Crystal; Space group; System; Functional; Remark; Result
TaN; P-62m; at 2 GPa; r²SCAN; -; D(E) averaged from about 0.2 eV below to about 0.2 eV above EF 0.084 states/eV per atom
Rh2LaSi2N; I4/mmm; -; MS0; -; D(E) averaged from about 0.2 eV below to about 0.2 eV above EF 0.318 states/eV per atom
CdAg2Ce; Fm-3m; on the lattice of CeAg2In; r²SCAN; -; "D(E) averaged from about 0.2 eV below to about 0.2 eV above EF 0.995 states/eV per atom; average vF 3.683 10⁵ m/s; spin polarisation near the Fermi level 9.02 %; highest spin moment of any atom 1.053 μ_B"
In4Au2Ni; R-3m; -; WC; -; D(E) averaged from about 0.2 eV below to about 0.2 eV above EF 0.419 states/eV per atom
ZrN; P-62m; -; HSE; -; D(E) averaged from about 0.2 eV below to about 0.2 eV above EF 0.517 states/eV per atom
Pt2HfLaGe2; P-3m1; -; r²SCAN; -; "D(E) averaged from about 0.2 eV below to about 0.2 eV above EF 0.427 states/eV per atom; Drude plasma energy ħω_p averaged over directions 3.675 eV; ħω_p,ab 3.412 eV; c-axis Drude plasma frequency 4.151 eV; directionally averaged resistivity–mean free path product 19.95 10⁻¹⁶ Ω m²; ρ0λ within the basal plane 22.27 10⁻¹⁶ Ω m²"
MoCoTi; Imma; -; HSE; -; D(E) averaged from about 0.2 eV below to about 0.2 eV above EF 0.687 states/eV per atom
Cu2Co3Fe; P2/m; -; HISS; -; "D(E) averaged from about 0.2 eV below to about 0.2 eV above EF 0.233 states/eV per atom; spin polarisation near the Fermi level -11.16 %; highest spin moment of any atom 3.347 μ_B"
Co2LiP2; I4/mmm; -; GGA-PBEsol; -; "D(E) averaged from about 0.2 eV below to about 0.2 eV above EF 0.547 states/eV per atom; Voigt–Reuss–Hill shear modulus 72.88 GPa; polycrystalline Young's modulus (Hill) 188.0 GPa; elastic stiffness c11 252.2 GPa; elastic stiffness c12 89.30 GPa; elastic stiffness c13 95.89 GPa"
L12 Pd3Cr; -; +6.75% shear strain between [110] and [001]; HSE; not the ground state; "D(E) averaged from about 0.2 eV below to about 0.2 eV above EF 0.613 states/eV per atom; spin polarisation near the Fermi level 44.79 %; highest spin moment of any atom 3.668 μ_B; elastic strain energy -7.746 meV/atom; shearing stress (τ) 5.351 GPa"
Sn2Al3RhSc3; P-62m; -; PBEsol+SOC; -; D(E) averaged from about 0.2 eV below to about 0.2 eV above EF 0.341 states/eV per atom
SrAg4P2; R-3m; -; r2SCAN+SOC; -; D(E) averaged from about 0.2 eV below to about 0.2 eV above EF 0.070 states/eV per atom